Calculated properties

AlEt3 adsorbed on bare monoclinic HfO2(001), coverage 0.95 per nm², reacted: split into AlC4H10 (on Hf and O) and C2H5 (on Hf), 1 Al-C bond opened by RPBE-D3//r2SCAN+rVV10 (remark: not checked against measurements; counts from the monomer, though the vapour can be largely dimers; the surface is metastable, as it has a lower form; other products may be lower) -> reactive adsorption energy from the gas (negative if exothermic) -2.81 eV
adsorbed Si2H6 on fluorinated bixbyite-phase In2O3(111) with a bridging F density of 3.4 nm⁻², coverage 0.56 per nm², reacted: split into 2 × SiH3 (on O), 1 Si-Si bond opened by RPBE-D3//r2SCAN+rVV10 (remark: not checked against measurements; electrons probably enter the slab's conduction band, so it's sensitive to the cell and method; other products may be lower) -> reactive adsorption energy from the gas (negative if exothermic) -2.29 eV
adsorbed XeF2 on θ-phase TaN(0001) with every next-layer N site taken by NH, coverage 1.12 per nm², reacted: split into Xe (unbound) and 2 × HF (with H from the surface, unbound), 2 Xe-F bonds opened by rev-vdW-DF2 (remark: not checked against measurements; an idealized termination) -> reactive adsorption energy from the gas (negative if exothermic) -3.47 eV
ZnEt2 adsorbed on GaN(0001), with three F for every four top Ga atoms, coverage 0.95 per nm², reacted: split into ZnC2H5 (on F) and C2H5 (on Ga), 1 Zn-C bond opened by HSE06-D3//r2SCAN+rVV10 (remark: not checked against measurements; the slab has an unscreened polarization field; other products may be lower) -> reactive adsorption energy from the gas (negative if exothermic) -3.41 eV
SiHCl3 adsorbed on the hydroxylated (0001) surface of wurtzite ZnO with 5.6 bridging OH per nm², coverage 0.92 per nm², reacted: split into SiHCl2 (on O) and Cl (on Zn), 1 Si-Cl bond opened by rev-vdW-DF2//r2SCAN+rVV10 (remark: not checked against measurements; the slab has an unscreened polarization field; other products may be lower) -> reactive adsorption energy from the gas (negative if exothermic) -2.99 eV